Calculated properties

At the optPBE-vdW level, Au substituting for Hg (7-fold site) in CsHg [P-1] (1 in 16) shows an electronic density of states near the Fermi level (within about 0.4 eV) of 0.701 states/eV per atom.
At the DFT-PBEsol level, Ca6HfO8 [Fm-3m, #225] shows a Poisson's ratio ν_H in the Hill approximation of 0.225, a longitudinal wave velocity of the polycrystalline aggregate of 6.953 km/s, a polycrystalline shear wave velocity of 4.140 km/s and a Debye temperature from elastic wave velocities of 563.1 K.
At the DFT (r2SCAN) level, FeNi4Al [C2/m, #12] shows an electronic density of states near the Fermi level (within about 0.2 eV) of 0.685 states/eV per atom, a spin polarization near E_F of -41.63 % and a maximum atom-resolved spin moment of 3.004 μ_B.
According to DFT (r2SCAN), a neutral interstitial carbon atom in palladium(III) oxide [Cmmm, #65] (calculated in a cell of 30 atoms) has an electronic density of states near the Fermi level (within about 0.4 eV) of 0.396 states/eV per atom.
At the DFT (r2SCAN) level, the (11-20) surface of Pd2TeSe6 [P-31m] (13.4 Å film) shows a valence band maximum below the vacuum level of 5.17 eV.
At the DFT-PBEsol level, the (100) surface of HfMoGe [Pnma] (10.4 Å film) shows a surface energy of 2.94 J/m2.
At the DFT-PBEsol level, the (100) surface of Y2Zn2Al [P4/mbm] (10.4 Å film) shows an E_vac − E_F of 3.08 eV.
According to r2SCAN+rVV10, Ni2ZnSn4 [C2/m, #12] has an electronic density of states near the Fermi level (within about 0.4 eV) of 0.348 states/eV per atom.
At the DFT (r2SCAN) level, a vanadium atom occupying a tungsten lattice site in Nb5WC3 [P3m1, #156] (on 1 of 4 sublattice sites) shows a substitution energy of -0.60 eV.
According to DFT (r2SCAN), the (110) facet of V2Mo [I4/mmm, #139] (10.6 Å thick layer) has an E_vac − E_F of 4.75 eV.
According to WC, the (010) surface of ZrCoGe [Pnma] (9.7 Å film) has an E_vac − E_F of 4.04 eV.
According to DFT (LDA), PtPdSi [Pm] has an electronic density of states near the Fermi level (within about 0.4 eV) of 0.221 states/eV per atom.